According to harmonic transition-state theory on RPBE//rev-vdW-DF2, the reaction Mo((CH3)3CN)Cl* → Mo((CH3)3CN)* + Cl* on Mo(110) has a log10 of the forward rate constant in s⁻¹ at 200 °C of 8.3, a log10 of the forward rate constant in s⁻¹ at 300 °C of 9.1 and a log10 of the forward rate constant in s⁻¹ at 400 °C of 9.6.
According to harmonic transition-state theory on rev-vdW-DF2, dissociation of adsorbed cyclo[CH₂CH₂CH₂CH₂CHCH] into cyclo[CH₂CH₂CH₂CHCHCH]* and H* on Ru(101̄1) (remark: this method missed its lab check on barriers) has a log10 of the forward rate constant in s⁻¹ at 200 °C of 11.9, a log10 of the forward rate constant in s⁻¹ at 300 °C of 12.0, a log10 of the forward rate constant in s⁻¹ at 400 °C of 12.2, a lg(k_rev/s⁻¹) at 300 °C, site-normalised, unit coverages of 6.4 and a log10 of the reactive sticking coefficient at 300 °C of 0.0.
At the harmonic transition-state theory on rev-vdW-DF2 level, the reaction (Cp)* → CHCHCHCHCH* on Rh(111) precovered with 9.9 O per nm² (1.01 nm² cell) (remark: this method missed its lab check on clean surfaces' barriers; the layer rearranges into a higher form than its reference, and a lower one may exist; the search may have missed a lower arrangement of the layer) shows a log10 of the forward rate constant in s⁻¹ at 200 °C of -4.3, a log10 of the forward rate constant in s⁻¹ at 300 °C of -1.3, a log10 of the forward rate constant in s⁻¹ at 400 °C of 0.9 and a log10 kr (s⁻¹) for the reverse reaction at 300 °C of 11.3.